When CoTeS (space group Pca21, #29) is calculated with r2SCAN meta-GGA, the net magnetization is 0.3 Bohr magnetons per atom.
Experimentally, CaO2 (I4/mmm) has a formation enthalpy of -157.4 kcal/mol. When CaO2 (space group C2/c, #15) is calculated with HSE06 hybrid DFT, the enthalpy of formation is -2.0 eV per atom.
We ran r2SCAN meta-GGA on YPt6Ga4 (space group P-6m2, #187) and found that its density is 13.40 g/cc, its signed distance to the hull of all other phases (positive above) is 126 meV/atom, its cohesive energy of the solid is 5.23 eV per atom and its electronic density of states at the Fermi level N(E_F) is 0.38 per eV per atom.
When InRh12Sb10Se13 (space group P3, #143) is calculated with r²SCAN+rVV10, the density is 8.41 g/cc and the signed distance to the hull of all other phases (positive above) is 23 meV/atom.